First-principles data

compound; space group; system; functional; remark; result
rutile GeO2; P42/mnm; C on O's site, neutral, averaged over directions; HSE06 (partly with r2SCAN force constants) + T-matrix and Boltzmann transport; "the same calculation in r2SCAN missed its lab check; the change in the bonds probably reaches beyond the atoms calculated"; concentration of defects at which the phonon thermal conductivity at room temperature falls by 10% 7.5e+19 cm^-3
Σ3 (110)/(114)[1-10] asymmetric tilt grain boundary in L12 Al3Sc; -; -; DFT (PBEsol); "not checked against measurements; a lower structure may exist"; separation work 2.64 J m-2